Simulation summary

the study of adsorption in HSE06+D4 (starting from r2SCAN's structures) gives the (112̄0) AlZnSbTe surface in No. 160 (slab: large) an energy of adsorption of NH₃ from the D4-corrected HSE06 hybrid functional of -1.60 eV.